Al3Cu3Co [No. 44], +2.25% biaxial strain in the (100) plane by DFT-PBEsol (remark: doubtful) => strain normal to the (100) plane -2.044 %
Ta2PbBa3O9 [No. 194] by DFT-PBEsol => volume 16.6 Å³ per atom
Zn4PbMgS6 [No. 160] by DFT (LDA) => mean electron mass 0.88 electron masses
Sn2Mn4CN [No. 164] by WC => density of states within about 0.2 eV of the Fermi level 0.794 states/eV per atom, spin polarisation near the Fermi level -47.39 %, largest spin moment on one atom 2.107 μB
Y3TiO6 [P-62m], +2.25% biaxial strain in the (0001) plane by DFT-PBEsol => net moment 0.08 μB per atom
Nd2NiZn4Ga4 [P4/mmm] by DFT-PBE => energy of formation -0.35 eV per atom
ZnGeN2 [Ima2] by DFT-PBEsol => energy of formation 0.13 eV per atom
rock-salt TaC [Fm-3m] by DFT-PBEsol => energy of formation -0.68 eV per atom [observed: formation enthalpy -144.1 kJ/mol (298 K)]
ZnIn2SiO6 [R-3] by DFT-PBE => volume 10.8 Å³ per atom
W4SSe7 [No. 6], -1% biaxial strain in the (001) plane by PBE+D3(BJ) => lattice constant a 5.596 Å, lattice constant b 3.232 Å, lattice constant c 12.78 Å, density 9.487 g/cm³, mean distance to the nearest neighbour 2.497 Å, shortest distance from W to its first shell of neighbours 2.404 Å
ZnLu2S4 [No. 227] by LAK => mean electron mass 0.28 electron masses
Sn2Ni5Ag [No. 6] by MACE-MPA-0 (machine-learned potential) => lowest optical phonon at the zone centre (negative if imaginary) 82.94 cm⁻¹
alpha-quartz SiO2 [No. 154], +1% uniaxial strain along [0001] by DFT-PBEsol => lowest optical phonon at the zone centre (negative if imaginary) 119.6 cm⁻¹, mean electronic relative permittivity 2.472 [observed: unstrained SiO2 (α-quartz, P3121): electronic permittivity 2.4]
CaCdSn [P-62m] by PBE+D3(BJ) => energy of formation -0.54 eV per atom
Rb2Ca2AsSb [P4mm], +1.5% biaxial strain in the (001) plane by PBEsol+D3(BJ) => volume 35.3 Å³ per atom
Nb2O5 [No. 55], +1.5% biaxial strain in the (010) plane, other dimensions held by DFT-PBE => mean electron mass 0.94 electron masses [observed: unstrained Nb2O5 (phase not stated): electron mass 3 m_e (density-of-states)]